tetragonal ordered Hf$_{0.25}$Zr$_{0.75}$O$_{2}$ (No. 111), -1% (001) biaxial strain by DFT-PBEsol (remark: doubtful: the result may have an error that comes from the set-up or the analysis) → longest Zr–neighbour distance in the first coordination sphere 2.332 Å
monoclinic ZrW$_{2}$MoN$_{4}$ (No. 10), -0.8% strain applied along the [100] axis by DFT-PBEsol → longest Zr–neighbour distance in the first coordination sphere 2.253 Å, mean transverse normal strain 0.222 %
orthorhombic HfZrN (No. 65), external pressure of 4 GPa by DFT-PBEsol → longest Zr–neighbour distance in the first coordination sphere 2.234 Å, relative volume change -1.911 %
orthorhombic ZrWO$_{5}$ (No. 25) by DFT-PBE → longest Zr–neighbour distance in the first coordination sphere 2.183 Å
monoclinic HfZr$_{2}$TiSi$_{4}$ (No. 6), +0.8% (100) biaxial strain by DFT-PBEsol → longest Zr–neighbour distance in the first coordination sphere 2.929 Å, ε$_{⊥}$ (normal to the (100) plane) -0.411 %
HfZr2TiO8 (Pm), +2.4% uniaxial strain along [100] by DFT-PBEsol → longest Zr–neighbour distance in the first coordination sphere 2.117 Å, mean transverse normal strain -1.046 %
orthorhombic ordered Hf$_{0.75}$Zr$_{0.25}$O$_{2}$ (No. 25), +2.25% (100) biaxial strain by DFT-PBEsol → longest Zr–neighbour distance in the first coordination sphere 2.088 Å, ε$_{⊥}$ (normal to the (100) plane) -1.706 %
Zr3S4 (Cmmm), +3% biaxial strain in the (100) plane by DFT-PBE → longest Zr–neighbour distance in the first coordination sphere 2.681 Å, ε$_{⊥}$ (normal to the (100) plane) -2.688 %